| Crystal | Symmetry | System | Method | Direction-averaged lattice thermal conductivity at room temperature from the phonon BTE with a machine-learning interatomic potential [W/m·K] | Largest eigenvalue of the κ$_{l}$ tensor at room temperature (MLIP + BTE) [W/m·K] | Lowest directional lattice thermal conductivity at room temperature from the Boltzmann transport equation with a machine-learning interatomic potential [W/m·K] | Lattice thermal conductivity anisotropy ratio κ$_{max}$/κ$_{min}$ at room temperature (BTE, machine-learned potential) | Direction-averaged LTC in the isotopically pure limit at room temperature (MLP-based phonon BTE) [W/m·K] | Phonon ⟨Γ/ω⟩ at room temperature (MLIP, BTE) [%] |
|---|---|---|---|---|---|---|---|---|---|
| LaAuO$_{3}$ | Pnma | temperature: 300 | Boltzmann equation in PET-MAD, on a structure that the potential relaxed and DFT didn't | 5.49 | 8.70 | 2.66 | 3.27 | 5.50 | 1.8 |
| Mg$_{2}$ZnSb$_{2}$ | P$\bar{4}$m2 | temperature: 300, grain: 50 | Boltzmann equation in PET-MAD, on a structure that the potential relaxed and DFT didn't | 2.88 | 3.12 | 2.41 | 1.30 | 2.92 | 2.8 |